Calculated properties

Within MACE-MPA-0 (machine-learned potential), tetragonal MnFe2CoPt2 (P4mm, No. 99) is found to have an elastic constant C44 of 113.1 GPa, a Poisson's ratio (Hill average) of 0.269, a longitudinal speed of sound in a polycrystal of 4.526 km/s, a transverse speed of sound in a polycrystal of 2.543 km/s and an elastic Debye temperature of 357.0 K. Sc3IrGa2Al3 (P-62m) was studied in PET-OMat-S (machine-learned potential), where its elastic constant C44 equals 87.60 GPa, its Poisson's ratio (Hill average) equals 0.222, its longitudinal speed of sound in a polycrystal equals 5.768 km/s, its transverse speed of sound in a polycrystal equals 3.450 km/s and its elastic Debye temperature equals 435.0 K.